Computed values

formula & space group & case & method & remark & result \\
\hline
α-quartz SiO2 & P3221 & Ga on Si's site next to interstitial H, net spin 1 μB at charge -1 and 0 μB at charge -2, in a metastable form at charge -2 & r2SCAN & it has rearranged away from the named sites; one charge is never the lowest (negative U); the pair isn't bound at some charges; such energies were too low in their lab check & vertical photoionisation energy for electron release from charge state -2 3.05 eV; vertical emission energy for radiative capture of a hole by the defect in charge state -2 3.56 eV \\
out-diffusion of oxygen at the (100) face of rhodium & - & the most weakly bound atom of an adsorbed layer of 10.4 O atoms/nm² (6 per cell), with the others left on the surface, from its most stable site up to 2.15 Å deep to that on the surface & rev-vdW-DF2 & not checked against measurements; the layer reconstructs the surface, and other reconstructions may be lower & overall barrier height excluding zero-point energy 0.26 eV; ZPE(TS) − ZPE(IS) -0.01 eV; preexponential factor A at 300 °C 5.5e+12 s⁻¹ \\
gaseous CuCp(N2) & - & name: (cyclopentadienyl)(dinitrogen)copper & PBE0-D3(BJ)//ωB97X-D3(BJ) & not checked against measurements; the ion is at best metastable & adiabatic electron affinity -0.01 eV; negative-ion vertical detachment energy 0.88 eV \\
gaseous ZnMe(CH2Ph) & - & name: (benzyl)(methyl)zinc & r2SCAN-D4//ωB97X-D3(BJ) & this method's mean absolute error is over its lab check's limit & vertical ionization potential 7.68 eV \\
amorphous multicomponent oxide with In, Ga and Zn cations in a mole ratio of 5:1:3 & - & Zn atom (bonded to 4 O; 2.42 Å from the defect) at interstitial H (charge +1; as a hydroxyl; nearest metals Zn at 2.4 Å, In at 2.7 Å, In at 2.9 Å, In at 2.9 Å and In at 2.9 Å) & r2SCAN & not checked against measurements; a learned potential made the glass; includes a lasting rearrangement of the glass; without the cell's charged background, about 0.2 eV higher per unit of positive charge; with the core hole its sign may differ & Zn 1s binding energy shift in the initial-state approximation, relative to the Zn mean in the pristine film -0.37 eV; initial-state Zn 1s core-level binding energy shift relative to the same atom in the defect-free structure -0.30 eV \\
adsorbate reaction HF* + O* ⟶ OH* + F* on the (110) surface of molybdenum & - & - & r2SCAN+rVV10//rev-vdW-DF2 & the same calculation in rev-vdW-DF2 missed its lab check; the top lies below the separated reactants or products & activation energy relative to the separately adsorbed reactants -0.05 eV \\
Ir(acac)(CO)2 adsorbed on Ir(111) precovered with 6.2 CH3 per nm² & - & 1.61 nm² cell, acac: acetylacetonate & RPBE//rev-vdW-DF2 & a rough estimate, and no saddle; the path's top lies elsewhere & energy barrier for the molecule to penetrate the adlayer, relative to the gas phase 2.26 eV \\
monoclinic HfO₂ & - & Ta(Hf), charge -1, spin 1, about C1 symmetry, nucleus: Hf with 7 O at 2.04 to 2.26 Å, 3.39 Å from the atom with the most spin & DD-PBE0 on HSE06 geometries & hardly checked against measurements for such a metal; the isotropic part lacks core polarization & isotropic hyperfine coupling constant of ¹⁷⁷Hf 6.24 MHz; ¹⁷⁷Hf dipolar HFC A_dip (A∥ = A_iso + 2A_dip) -0.13 MHz \\
AlN & P6₃mc, #186 & ordered alloy with gallium at a site fraction x = 1/4 on the aluminum sublattice, wurtzite structure, neutral Al3GaN4 cell of symmetry P3m1, Ga fills whole (0001) planes, in shear on (10-10) along [-12-10], other stresses relaxed & r2SCAN & - & length of the most stretched Al–N bond at 0% shear strain 1.896 Å; length of the most stretched Al–N bond at 1.4% shear strain 1.899 Å; length of the most stretched Al–N bond at 3.5% shear strain 1.904 Å; length of the most stretched Al–N bond at 7% shear strain 1.912 Å; length of the most stretched Al–N bond at 10.5% shear strain 1.920 Å; length of the most stretched Al–N bond at 14% shear strain 1.928 Å \\
amorphous In-Zn oxide (In:Zn = 2:1) & - & O atom (bonded to 3 In and 1 Zn; 3.62 Å from the defect) at an O vacancy holding one H (charge -1; as H on metal; the missing O was bonded to 3 In; nearest metals In at 1.5 Å, In at 2.1 Å, In at 2.4 Å, Zn at 2.4 Å and In at 3.6 Å) & r2SCAN & such values missed their lab check; a learned potential made the glass; it may ionize in a larger cell; metals trap two of the electrons, and in HSE06 such forms are almost never as stable as charge +1; includes a lasting rearrangement of the glass & nuclear quadrupole coupling constant C_Q of ¹⁷O 2.88 MHz; EFG asymmetry parameter η 0.66 \\
non-crystalline InGaZnO₄ with 6.9 surface OH per nm² & - & reaction O-H* + TiCl4 → O-TiCl3* + HCl (first ligand exchange), 1.16 nm² cell & ωB97M-V//r2SCAN+rVV10 & not checked against measurements; one patch of a glass that a learned potential made & reaction energy at the most stable site found, from separated reactants to separated products -1.32 eV \\
wurtzite AlN with Sc on 27.1% of the cation sites & - & stress-free, one quasi-random Al35Sc13N48 cell, lowest unconstrained path found for polarization reversal in 48 formula units & r2SCAN+rVV10 & - & volume per cation at the transition state 22.89 Å³; c/a ratio in the transition-state geometry 1.544; calculated VBM–CBM gap (at the transition state) 3.2 eV \\
hydroxylated monoclinic ZrO2(-111), with 4.5 bridging OH per nm² & - & tricarbonyl(trimethylenemethane)ruthenium adsorbed on a full inhibitor layer of (dimethylamino)trimethylsilane (bound by SiMe3(NMe2) + H* → SiC3H9* + C2H7N; 3.0 per nm²), 1.33 nm² cell, gas at 10 Pa & transition-state theory on HSE06-D3(BJ)//r2SCAN+rVV10 & not checked against measurements; with estimated vibrations & log10 of the equilibrium site occupancy (fraction of sites) by the intact molecule at 250 °C, neglecting reactions -9.6 \\
oxidative attack of H₂O₂ on the Ge–Ge bond of the SiGe model cluster Ge(GeH₃)(SiH₃)(OH)-GeH₃ in aqueous solution & - & 3 further explicit waters, etchant at 1 mol/L, multistep oxidation & LC-ωPBE-D3(BJ)/SMD//B3LYP-D4 & this method missed its lab check; in ωB97M-V/SMD it lies below a neighboring minimum, so is no barrier from that side & relative Gibbs free energy of TS1 (Ge-O bond forming and 3 H transfers, 25 °C, separated reactants set to zero) 109.1 kJ/mol \\
amorphous Si3N4 with 4.3 NH2 and 4.3 NH per nm² & - & reaction Ru(C6H6)(chd) → Ru(C6H6)* + chd (Ru(C6H6)(chd) = (benzene)(1,3-cyclohexadiene)ruthenium) at a full inhibitor layer of acetic acid (bound by AcOH + NH2* → C2H3O2* + NH3; 4.3 per nm²), less one molecule per cell,, 1.16 nm² cell, gas at 10 Pa & transition-state theory on rev-vdW-DF2//r2SCAN+rVV10 & not checked against measurements; from a constrained structure, not a true saddle; its edge-sharing tetrahedra may be unusually reactive; one patch of a glass that a learned potential made; the constraint may raise the top; the slab has a lower form; with estimated vibrations & log10 k_fwd (k_fwd in s⁻¹, adsorbed reactant) at 250 °C -19.9 \\
aqueous cleavage of the Si-N bond of Si(NH2)2F-NHSiH3 (a cluster model of silicon nitride) by H2O2 (keeping its O-O bond) & - & 3 further explicit waters, etchant at 1 mol/L, associative path & B3LYP-D4/C-PCM & this method missed its lab check; probably overstates the barrier, as another protonated group would leave first; ωB97M-V's Si-N barriers are far below those from measured etch rates & free energy rise between the two structures that determine the ωB97M-V barrier (25 °C) 45.5 kJ/mol \\
AlCl₃ adsorbed on F-terminated Si(100)-(2×1) with one F per dimer atom & - & coverage 0.85 per nm², intact & RPA@PBEsol//r2SCAN+rVV10 & not checked against measurements; counts from the monomer, though the vapour can be largely dimers; at best metastable, as a reacted form is lower in r2SCAN+rVV10 & E_slab+ads − E_slab − E_ads,free -0.81 eV \\
wurtzite BeO & P6₃mc, #186 & Clᵢ, with the pure elements as reservoirs & HSE06 & a lower state may be missing; the guest may have taken a host atom's site; not checked against measurements & ΔHf (EF = E_VBM + Eg/2) 9.70 eV; thermodynamically stable charge state at EF = E_VBM + Eg/2 1 e; E_f(q = +1, EF = E_VBM) 4.92 eV; E_f(q = -1, EF = E_VBM) 14.52 eV \\
N at the (11-24)[1-100] symmetric tilt grain boundary in hcp Ru & - & 1.55 solute atoms per nm² & RPBE & the same calculation in r2SCAN missed its lab check & E_seg at the most stable site (reference: most stable site in bulk Ru, negative = bound) -1.67 eV \\
antipolar orthorhombic (Pbca) Hf0.5Zr0.5O2 with Ge on 6.25% of the cation sites & - & clamped to the polar phase's (001) plane at +2% biaxial strain, in its own lowest orientation, one quasi-random Hf15Zr15Ge2O64 cell & PBEsol & not checked against measurements & energy referenced to the polar Pca21 film 26.0 meV per formula unit \\
clean C54-TiSi₂(001) & - & Cl atom (in Cl4Ta; bonded to Ta, and to Ti of the surface; Cl-Ta 2.53 Å, Cl-surface Ti 2.90 Å) of reacted TaCl5 (split into Cl4Ta (on Si and Ti) and Cl (on Ti)), coverage 0.64 per nm² & RPBE ΔSCF on r2SCAN+rVV10 geometries & its lab check passed, but had no case like this; the thin slab distorts; the surface is metastable, as it has a lower form; other products may be lower & Fermi-referenced Cl 2p3/2 XPS binding energy calibrated to a single measured peak 198.83 eV \\
monoclinic (P21/c) Hf0.5Zr0.5O2 with N on 1.56% of the anion sites and F on 1.56% of the anion sites & - & stress-free, one quasi-random Hf16Zr16O62NF cell & r2SCAN+rVV10 & not checked against measurements & tr(ε∞)/3 4.75 \\
amorphous In-Ga-Zn oxide (In:Ga:Zn = 1:4:1) & - & O atom (neighbours Ga at 1.93 Å (which has 5 O), Ga at 1.96 Å (3 O), In at 2.19 Å (5 O); 2.74 Å from the defect) at an O vacancy holding two H (charge +1; as H2; the missing O was bonded to 3 Ga; nearest metals Ga at 1.9 Å, Ga at 2.4 Å, Ga at 2.8 Å, Ga at 3.0 Å and Ga at 3.2 Å) & r2SCAN & a learned potential made the glass; this form is never the stable one in HSE06 & s-orbital spin population in the atom's PAW sphere 0.007 electrons; p spin population ρp inside the atom's PAW sphere 0.047 electrons \\
Ca-substituted perovskite SrTiO₃ (4 Ca on Sr sites per 8 formula units) & - & one quasi-random cell, (001) film at +2% biaxial strain, space group Pm & PBEsol & not checked against measurements; for one orientation of the dopants & calculated VBM–CBM gap 2.3 eV \\
3R-MoS₂ & R3m, #160 & Ruᵢ & DD-RSH-CAM & - & distance between Ru and its nearest neighbor S in the +2 charge state 2.36 Å; distance between Ru and its nearest neighbor S in the +1 charge state 2.32 Å; distance between Ru and its nearest neighbor S in the 0 charge state 2.30 Å; distance between Ru and its nearest neighbor S in the -1 charge state 2.17 Å; distance between Ru and its nearest neighbor S in the -2 charge state 2.18 Å \\
clean (100)-oriented TiN surface & - & C atom (bonded to 2 H and C, and to Ti of the surface; one of 2 alike) of intact adsorbed C2H4, coverage 0.86 per nm² & r2SCAN ΔSCF on r2SCAN+rVV10 geometries & its lab check passed, but had no case like this & Fermi-referenced C 1s XPS binding energy calibrated to a single measured peak 284.68 eV \\
wz-GaN with a cation-site Y concentration of 8.33% & - & stress-free, one quasi-random Ga44Y4N48 cell & r2SCAN & not checked against measurements & square of the thickness-mode electromechanical coupling factor kt 3.2 % \\
adsorbed CH₂CN on Ni(111) & - & - & rev-vdW-DF2 & - & net Bader charge of the adsorbate -0.68 e; Δφ on adsorption at 0.85 nm² per adsorbate -0.43 eV; highest-frequency harmonic mode of the adsorbate 3078 1/cm \\
loss of a neutral Al atom on electron ionization of gaseous Al(SiH₃) to leave SiH₃⁺ and 2 free electrons & - & - & r2SCAN-D4//ωB97X-D3(BJ) & not checked against measurements & thermochemical threshold Eth(0 K) 10.55 eV \\
H-free amorphous silicon oxycarbide with 9 at.% C (Si₄₂C₁₀O₆₄ model) & - & reaction Si-O + HCl → Si-Cl + H-O of one molecule with one Si-O bond, at one 1.63 Å bond picked as typical, with the attacked Si bonded to 4 O, and the leaving O to 2 Si at an angle of 134° to the bond & r2SCAN on r2SCAN+rVV10 geometries & the same calculation in r2SCAN+rVV10 missed its lab check on reaction energies; the glass is a bond-switching model; the attacked bond doesn't fully break & ΔrE relative to the infinitely separated molecule and glass, negative if exoergic 1.34 eV \\
clean (110)-oriented RuAl surface & - & C atom (in C8H12Pt; bonded to H, 2 C and Pt) of reacted Pt(MeCp)Me3 (split into C8H12Pt (on Al and Ru), CH3 (on Al and Ru) and H (on Ru)), coverage 1.00 per nm² & RPBE ΔSCF on r2SCAN+rVV10 geometries & its lab check passed, but had no case like this; other products may be lower & Fermi-referenced C 1s XPS binding energy calibrated to a single measured peak 284.00 eV \\
diffusion of the Si self-interstitial along the coincidence interface of B20 CoSi(001) with Ti-terminated TiN(111) & - & matched at 6:15 surface cells, rotated by 0°, TiN strained by 1.5% and -2.4% & PBEsol & the same calculation in r2SCAN missed its lab check; an idealized interface; not relaxed in its magnetic state; the interface was relaxed in a higher electronic state & Em along [100] 1.74 eV; Em along [010] 1.74 eV \\